Calculated properties

## Ag (Fm-3m)
PBE results
mean Fermi velocity: 13.93 10⁵ m/s
shear modulus (Hill average): 27.41 GPa
Young's modulus (Hill average): 74.72 GPa
elastic constant C11: 110.5 GPa
elastic constant C12: 80.92 GPa
elastic constant C44: 41.40 GPa
measured: shear modulus = 29 GPa (fcc), Young's modulus = 82.7 GPa (293 K, isotropic aggregate), C11 = 124 GPa (A1, single crystal, 298 K, adiabatic), C12 = 89.4 GPa (single crystal), C44 = 45.3 GPa (single crystal, 298 K)

## InAlAsN (Pmm2), +1.5% biaxial strain in the (001) plane
PBE results
mean Fermi velocity: 7.298 10⁵ m/s
energy relative to the unstrained cell: 3.003 meV/atom
mean in-plane stress, positive in tension: 1.780 GPa

## GaAlNBi (No. 25)
WC results
remark: doubtful
mean Fermi velocity: 7.139 10⁵ m/s

## L12 AuPd<sub>3</sub>
RPBE results
remark: doubtful
mean Fermi velocity: 2.423 10⁵ m/s

## ZnRhY<sub>2</sub> (No. 123), +3% biaxial strain in the (001) plane, other dimensions held
PBE results
remark: doubtful
mean Fermi velocity: 4.372 10⁵ m/s

## WSi (Cmmm)
r2SCAN results
remark: doubtful
mean Fermi velocity: 8.622 10⁵ m/s

## hcp magnesium (No. 194)
PBE results
remark: doubtful
mean Fermi velocity: 9.215 10⁵ m/s

## MoZrN<sub>2</sub> (No. 164)
PBE results
mean Fermi velocity: 3.339 10⁵ m/s

## Ni<sub>3</sub>Mn (No. 221), +0.8% biaxial strain in the (110) plane
LDA results
mean Fermi velocity: 1.909 10⁵ m/s
spin polarisation near the Fermi level: 20.34 %
largest spin moment on one atom: 2.741 μB
energy relative to the unstrained cell: 1.793 meV/atom
mean in-plane stress, positive in tension: 3.517 GPa
measured: unstrained Ni3Mn (Cu3Au type, ordered, Pm-3m): ordered moment = 3.18 μB (for Mn, 298 K, neutron diffraction)

## MnCdO<sub>2</sub> (No. 166), +2.4% biaxial strain in the (0001) plane, other dimensions held
PBEsol results
mean Fermi velocity: 2.378 10⁵ m/s
largest spin moment on one atom: 4.357 μB

## HfTiGe2 (Amm2), +1% biaxial strain in the (001) plane
PBEsol results
remark: doubtful
mean Fermi velocity: 3.769 10⁵ m/s

## TiCo (No. 221), at 6 GPa
PBEsol results
remark: doubtful
mean Fermi velocity: 3.192 10⁵ m/s

## ordered Si<sub>0.5</sub>Ge<sub>0.5</sub> (No. 194)
PBEsol results
mean Fermi velocity: 11.67 10⁵ m/s
energy relative to the P3m1 structure: 258.4 meV/atom

## CuNi (No. 187)
r2SCAN results
mean Fermi velocity: 3.700 10⁵ m/s

## Ni3Si (Pm-3m), on the lattice of Ni3Ge
PBE results
mean Fermi velocity: 1.552 10⁵ m/s
shear modulus (Hill average): 84.32 GPa
Young's modulus (Hill average): 214.3 GPa
elastic constant C11: 241.7 GPa
elastic constant C12: 113.1 GPa
elastic constant C44: 101.1 GPa
measured: unstrained Ni3Si (Pm-3m): Young's modulus = 139.3 GPa

## Ru<sub>2</sub>TaTi (No. 225), on the lattice of TiTaMo2
PBE results
mean Fermi velocity: 3.045 10⁵ m/s
Drude plasma energy (mean over directions): 4.508 eV
resistivity times mean free path, ρλ (mean over directions): 10.16 10⁻¹⁶ Ω m²